DFT results

compound	symmetry	functional	spread of the onset of absorption between polarisations [eV]	electronic permittivity by independent particles	absorption coefficient at 589 nm [per μm]	limiting solar efficiency of a film 30 nm thick [%]	experiment
V2TiZrO6	R3	r2SCAN+U with independent particles and r2SCAN+U's gap	0.00	7.42	3.38	16.0	-
Ti2O3	Cc	r2SCAN+U with independent particles and r2SCAN+U's gap	0.11	7.04	38.74	14.3	Ti2O3 (R-3c): electronic permittivity = 31.2 (in the basal plane, IR reflectance oscillator fit)